Calculated properties

Compound; Space group; Case; Method; Remark; Result
hexagonal Sc3NiGa3Ge2; P-62m; (10-10)-oriented surface, d_slab = 17.2 Å; HSE06; doubtful: it includes the strain energy of another functional's geometry; surface energy per unit area 1.00 J m⁻²
rhombohedral CoB2SnO6; R-3; tin-site antimony (SbSn), 1/4 substitution; r²SCAN; -; largest local spin magnetic moment μ_spin 2.674 Bohr magnetons
monoclinic ScBi3O6; P2_1/c; -; OFR2; -; computed bandgap 2.37 eV
Fe2AlSi; Pm-3m; neutral Fe vacancy, 32-atom cell; AM05; -; "density of states N(E) averaged over approximately EF ± 0.4 eV 0.671 states/eV per atom; spin polarization near the Fermi level -27.05 %; net spin magnetisation per cell 3.857 Bohr magnetons; largest local spin magnetic moment μ_spin 1.652 Bohr magnetons"
tetragonal Y2HfGa2; P4/mbm; -; PBEsol; without LO-TO splitting; maximum zone-center phonon frequency (no LO-TO splitting) 215 cm^-1
delafossite copper(I) gallium oxide; -; gallium-site mercury (HgGa), dopant: Hg, 25%; LDA; doubtful; "net spin magnetisation per cell 0.274 Bohr magnetons; largest local spin magnetic moment μ_spin 0.034 Bohr magnetons"
orthorhombic strontium gallate (SrGa2O4); Ama2; neutral oxygen self-interstitial (O(i)), 42-site supercell; TASK; -; "net spin magnetisation per cell 2 Bohr magnetons; largest local spin magnetic moment μ_spin 1.248 Bohr magnetons"
Mg2AuAg; -; (110) thin film, thickness ≈ 9 Å, Cu substituted for the outermost Ag; TM; -; workfunction 3.96 eV